1. In2GaP3 [Cm]: HSEsol computed minimum direct band gap 1.358 eV